Simulation summary

Q: What does r²SCAN give for CeCrS₃ (No. 62) (temperature: 600 K)?
A: The frequency at which the normalised accumulated lattice thermal conductivity for 100 nm crystallites reaches 50% is 76 cm⁻¹ and the frequency at which the normalised accumulated lattice thermal conductivity for 100 nm crystallites reaches 90% is 189 cm⁻¹.